Computed values

GaY2Al3N6 [#187] by GAM -> mean electron mass 0.20 m_e